Q: What does r2SCAN + a Boltzmann size-effect model give for MoPt2-type Pt2W ((100) top surface, current in that plane and perpendicular to [010], single crystal with fully diffuse surfaces) (remark: not checked against measurements; its bulk resistivity comes from a calculation that missed its lab check)?
A: The thin-film resistivity at 295 K and 5 nm thickness is 62.6 μΩ·cm, the thin-film resistivity at 295 K and 10 nm thickness is 50.4 μΩ·cm and the thin-film resistivity at 295 K and 20 nm thickness is 43.9 μΩ·cm.

Q: What does r2SCAN + a Boltzmann size-effect model give for Ta3B4 [Immm] ((111) top surface, current along [1-10], single crystal with fully diffuse surfaces) (remark: not checked against measurements; its bulk resistivity comes from a calculation that missed its lab check)?
A: The thin-film resistivity at 295 K and 5 nm thickness is 16.5 μΩ·cm, the thin-film resistivity at 295 K and 10 nm thickness is 12.8 μΩ·cm and the thin-film resistivity at 295 K and 20 nm thickness is 10.8 μΩ·cm.